DFT results

Within DFT (PBEsol), the (11-20) surface plane of CaZnO2 [R-3m] (4.8 Å film) is found to have a calculated bandgap of 1.01 eV.
Within r2SCAN meta-GGA, the (11-20) surface of Mg2Zn3S5 [R3m] (7.7 Å film) (remark: doubtful: it includes the strain energy of another functional's geometry) is found to have a surface energy of 0.56 J m⁻².
Within DFT (PBE), neutral interstitial oxygen (O_i) in ZnSe (zinc monoselenide) (32-atom cell) is found to have a maximum host-atom displacement of 0.742 Å.
Within r2SCAN meta-GGA, antimony on the sulfur site (Sb_S) (next to 1 Be and 3 Zn) in Mg2BeZn2S5 [R3m] (1 in 20) (remark: doubtful: the moment doesn't fit the electron count, so bands are partly filled on this k-mesh) is found to have a total spin magnetic moment of the cell of 0.778 μ_B and a largest on-site spin moment of 0.113 μ_B.
Within MACE-MPA-0 (machine-learned potential), LaSbOSe2 [P4/nmm] is found to have a frequency of the lowest Γ-point optical mode (negative values denote imaginary frequencies) of -51.81 cm⁻¹.
PNbO4 [Cmmm] was studied in DFT (PBE), where its volume equals 9.8 Å3/atom.
Within PBE+D3(BJ), Ge3As4 [P-43m] is found to have a Voigt–Reuss–Hill shear modulus of 31.35 GPa, an E_Hill of 78.79 GPa, a C11 of 87.06 GPa, a C12 of 37.45 GPa, a C44 of 36.66 GPa and a Voigt-Reuss-Hill Poisson ratio ν_VRH of 0.257.
A neutral aluminum monovacancy (V_Al) (3-fold site) in Al2CS [Cm] (under -1.6% of biaxial strain in the (11-20) plane (on the ordered crystal's own axes), 32-atom cell, from the pure elements) was studied in SevenNet-l3i5+D3(BJ) (machine-learned potential), where its defect formation enthalpy ΔH_f equals 6.67 eV.